Simulation summary

crystal; symmetry; case; theory; result
Nb8Mo; -; (110) slab, about 14 Å thick; HSE; electron work function 4.67 eV
Ag2W2O7; P-1, #2; point defect Mo_W (5-fold site), 1 in 8; r²SCAN; "lattice parameter a 6.008 Å; cell parameter along the b axis 7.081 Å; c lattice constant 7.600 Å; average bond length at the dopant site (5 nearest neighbors) 1.882 Å; volume change per atom -0.139 %"